Calculated properties

At the PBE0 level, rhombohedral BaNiTe₂O₈ (space group #148) shows a computed band gap of 3.7 eV.